With r²SCAN+rVV10, we obtain for a Hf atom (in C5H5Hf; bonded to 5 C, and to 3 O of the surface) of the adsorbed product of the step O-H* + (O)2Hf(C5H5)(NMe2)* → (O)3Hf(C5H5)* + HNMe2 (earlier: HfCp(NMe2)3 binds at O-H and loses NMe2 as HNMe2, then the grafted group loses NMe2 as HNMe2 to another O-H) on amorphous SiO$_2$ bearing 4.1 OH groups per square nanometer (0.69 nm⁻² coverage) (remark: one small patch, and a learned potential made the glass; the surface is metastable, as it has a lower form; the product may have lower forms) a smallest bond length d(Hf–C) of 2.48 Å, a max. Hf-C bond distance of 2.51 Å, a min. Hf-O bond length (to surface) of 1.98 Å, a maximum Hf–O bond distance to the substrate of 2.01 Å and a z − z(top heavy atom of the adsorbate-free surface) of 0.1 Å.